DFT results

* cubic Pd in Fm-3m, point defect Fᵢ, P_HF = P_H₂ = 1 bar, solid solution only, compounds not considered: r2SCAN+rVV10 on rescaled r2SCAN geometries (remark: not checked against measurements; run without spin, though r2SCAN would give the crystal moments) base-10 logarithm of the solid solubility of fluorine at 100 °C in atoms per matrix atom -55.0, base-10 logarithm of the solid solubility of fluorine at 400 °C in atoms per matrix atom -32.4, base-10 logarithm of the solid solubility of fluorine at 800 °C in atoms per matrix atom -21.8
* tetragonal MoSi₂ in I4/mmm, point defect Fᵢ, P_HF = P_H₂ = 1 bar, solid solution only, compounds not considered: PBEsol on rescaled r2SCAN geometries (remark: not checked against measurements) base-10 logarithm of the solid solubility of fluorine at 100 °C in atoms per matrix atom -75.8, base-10 logarithm of the solid solubility of fluorine at 400 °C in atoms per matrix atom -43.9, base-10 logarithm of the solid solubility of fluorine at 800 °C in atoms per matrix atom -29.1